NaCo2CrS4 in R-3m, No. 166
functional: r²SCAN
cell volume per atom: 18.0 A^3/atom